Computed values

the gas-phase reaction SiPh(OMe)3 + NH3 → Si(NH2)(OMe)3 + C6H6; ωB97M-V//PBE0-D3(BJ) (remark: not checked against measurements; the barrier from the reactants' complex may be much higher); Δ‡H (one step, 298 K, from separated reactants): 185.0 kJ/mol; single-step Gibbs energy of the transition state relative to separated reactants at 298 K and 1 bar: 236 kJ/mol; single-step Gibbs energy of the transition state relative to separated reactants at 500 K and 1 bar: 269 kJ/mol; single-step Gibbs energy of the transition state relative to separated reactants at 700 K and 1 bar: 301 kJ/mol
gas-phase reaction TaF4(NiPr2) → TaF4(NHiPr) + propene; r2SCAN-D4//PBE0-D3(BJ) (remark: not checked against measurements); enthalpy of activation, ΔH‡, at T = 298 K for one step: 224.6 kJ/mol
gas-phase protolysis Ir(acac)(CO)2 + H2O2 → Ir(OOH)(CO)2 + Hacac, Hacac: acetylacetone (enol), acac: acetylacetonate; PW6B95-D3(BJ)//ωB97X-D3(BJ) (remark: the same calculation in ωB97M-V missed its lab check on activation energies; the saddle lies below the separated products; part of the path wasn't followed, so the barrier may be higher); enthalpy of the singlet transition state relative to the separated reactants at 298 K: 42.9 kJ/mol
gas-phase reaction Rh(hfac)3 + H2 → RhH(hfac)2 + Hhfac, hfac: hexafluoroacetylacetonato; r2SCAN-D4//PBE0-D3(BJ) (remark: not checked against measurements; oxidative addition wasn't searched); Δ‡H (one step, 298 K, from separated reactants): 153.7 kJ/mol